O vacancy near the interface of SiO2 on Si0.5Ge0.5(001) strained to Si, 5.7 Å into the amorphous SiO2 from interface 1, total charge +1, reaction: Si-H-Si → Si-Si + H on a nearby anion
functional: HISS + transition-state theory with a kT/h prefactor
remark: one path at one site in one model; the products have a lower arrangement; not checked against measurements
log10(k_reverse [s⁻¹]) at 125 °C, incl. ZPE: -5.3
log10(k_reverse [s⁻¹]) at 400 °C, incl. ZPE: 2.4